According to r2SCAN+U, the barium copper iron fluoride BaCuFeF7 [No. 5] has a spacing between the uppermost valence band and the next one of like spin of 0.00 eV.
At the DFT (r2SCAN) level, the palladium bismuth antimonide Pd7BiSb2 [No. 139] shows a Pd 4d orbital occupancy per atom of 9.4, a centroid of the occupied Pd 4d PDOS (EF = 0) of -3.19 eV, a Bi 6s orbital occupancy per atom of 1.7, a centroid of the occupied Bi 6s PDOS (EF = 0) of -11.40 eV, a Bi 6p orbital occupancy per atom of 3.1 and a centroid of the occupied Bi 6p PDOS (EF = 0) of -4.33 eV.